Computed values

We ran PBEsol+D3 on 3C-carborundum(110) (space group F4̄3m) (6.2 Å layer with hydrogen surface passivation) and found that its EA is 2.6 eV.
We ran rSCAN on alpha-bismuth sesquioxide(010) (space group P2₁/c) (8.1 Å thick film) and found that its EA is 2.6 eV.
When a (100) slab of potassium lanthanum titanium oxide (KLaTiO₄) (space group P4/nmm) (3.8 Å thick film) is calculated with DFT (LDA), the EA is 2.1 eV.
We ran RPBE on rocksalt caesium fluoride(110) (4.3 Å thick film) and found that its EA is 1.0 eV.
We ran DFT-r2SCAN on ordered Hf₀.₅Ti₀.₅O₂(100) (space group I4̄m2) (5.8 Å thick film) and found that its EA is 3.9 eV.
When Ag₂HgSiTe₄(100) (space group I4̄2m) (9.3 Å thick film) is calculated with DFT (LDA), the EA is 5.0 eV.
We ran DFT (LDA) on ordered In₀.₅Al₀.₅As₀.₅Sb₀.₅(112̄0) (space group R3m) (3.9 Å thick film) and found that its EA is 4.1 eV.
We ran PBE+D3(BJ) on an isolated sheet of diarsenic triselenide (As₂Se₃) (space group P2₁/c) (3-layer-thick film) and found that its EA is 4.0 eV.
When an isolated sheet of Bi₂SbGaTe₆ (space group Cm) (2-layer-thick film) is calculated with rev-vdW-DF2, the EA is 4.9 eV.
We ran DFT-PBE on an isolated sheet of Hf₃SeS₅ (space group P31m) (number of layers: 1) and found that its EA is 5.2 eV.
We ran r²SCAN+D3(BJ) on an isolated sheet of AgP₂SbSe₆ (space group C2) (number of layers: 1) and found that its EA is 4.0 eV.
We ran DFT (LDA) on ordered Ga₀.₇₅Al₀.₂₅N(112̄0) (space group P3m1) (6.3 Å thick film) and found that its EA is 4.2 eV.